First-principles data

crystal  case  method  shortest nonbonded distance from adsorbate F to surface Pt [Å]  largest change in S-F bond length on adsorption [Å]
SF6 adsorbate on the clean (111) surface of platinum  adsorbed without dissociation, 0.94/nm²  r²SCAN+rVV10  3.21  0.004